Calculations on InPO4 (C2221) with SevenNet-0+D3(BJ) (machine-learned potential) yield a Debye temperature (elastic) of 211.4 K.